DFT results

Formula; Symmetry; System; Theory; Remark; Result
m-hafnium(IV) oxide; -; O-site As, charge -1, on the O site with 3 Hf at 2.04 to 2.14 Å, atom: Hf with 6 O at 2.05 to 2.35 Å and 1 As at 2.44 Å, 2.4 Å from the defect; HSE06 ΔSCF on r²SCAN geometries; "such values missed their lab check, which had only other elements; the frozen core may make Hf's shifts 10 to 20% too large"; Hf 4f core-level binding energy shift from the defect-free crystal -0.98 eV
cubic diindium trioxide; -; complex formed by In-site Hf and the O self-interstitial, charge +1, on the In site with 6 O at 2.13 to 2.23 Å, atom: Hf with 7 O at 2.08 to 2.19 Å, part of the defect; r²SCAN ΔSCF; "such values missed their lab check, which had only other elements; the frozen core may make Hf's shifts 10 to 20% too large"; "Hf 4f core-level binding energy shift relative to substitutional Hf on the In site in charge state +1 -0.16 eV; Hf 4f BE shift due to initial-state effects, relative to the Hf-on-In defect at q = +1 -0.16 eV; core-hole screening contribution to the Hf 4f binding-energy shift with respect to substitutional Hf_In with charge +1 0.00 eV"
bilayer of a-HfO₂ on top of a-Al₂O₃; -; "Hf atom (bonded to 5 O at 1.96 to 2.09 Å; 1.0 Å into the amorphous HfO2 from the interface) in a stack"; PBEsol ΔSCF on HSE06 geometries; "atoms' shifts narrowly missed their lab check; one small model of the interface; the frozen core made Hf's shifts 21% too large in test molecules"; "Hf 4f BE shift (reference: mean peak position inside the amorphous HfO₂ film) 0.22 eV; initial-state Hf 4f core-level shift with respect to the average line position inside the a-HfO₂ 0.01 eV; Hf 4f final-state shift vs. the mean BE inside the a-HfO₂ layer 0.21 eV"
interface model of monoclinic HfO₂(001) on a-SiO₂; -; "Hf atom (bonded to 7 O at 2.04 to 2.48 Å; 2.5 Å from the defect's centre; 1.5 Å into the monoclinic HfO2 from the interface) at an O vacancy (charge +2; 0.2 Å into the monoclinic HfO2 from the interface) in a stack"; PBEsol ΔSCF on HSE06 geometries; "atoms' shifts narrowly missed their lab check; one small model of the interface; includes a wider rearrangement of the stack; atoms move off their sites; the defect has rebonded away from its first site; not converged with the cell's size; the frozen core made Hf's shifts 21% too large in test molecules"; "Hf 4f binding energy shift with respect to the same atom without the defect 0.66 eV; Hf 4f chemical shift due to initial-state effects, relative to the same atom in the defect-free system 0.72 eV; final-state component of the Hf 4f CLS vs. the same atom in the defect-free cell -0.06 eV"
(010)-oriented monoclinic HfO₂ between two (001)-oriented TiN electrodes with O added at an areal density of 3.7 nm⁻²; -; "Hf atom (bonded to 8 O at 2.14 to 2.28 Å; 3.1 Å into the monoclinic HfO2(010) from the electrode's outer plane) in a stack"; PBEsol ΔSCF on r²SCAN geometries; "atoms' shifts narrowly missed their lab check; one small model of the interface; the shift's zero is unsure by a few tenths of an eV; the frozen core made Hf's shifts 21% too large in test molecules"; "core-level shift (CLS) of Hf 4f from its mean binding energy in (010)-oriented monoclinic HfO₂ between 3 and 5.5 Å from the metal 0.24 eV; initial-state contribution to the Hf 4f core-level shift relative to the mean line position 3 to 5.5 Å from the metal in monoclinic HfO₂(010) 0.43 eV; core-hole screening contribution to the Hf 4f binding-energy shift, referenced to the mean line in monoclinic HfO₂(010) between 3 and 5.5 Å from the metal -0.19 eV"
HfZrO4; Pc; vacancy of Hf next to interstitial H, polar orthorhombic phase, Hf and Zr in alternate (001) planes, charge -1, atom: Hf with 6 O at 2.00 to 2.24 Å, 3.8 Å from the defect; PBEsol ΔSCF on r²SCAN geometries; "such values missed their lab check, which had only other elements; the frozen core may make Hf's shifts 10 to 20% too large"; Hf 4f core-level binding energy shift from the defect-free crystal -0.02 eV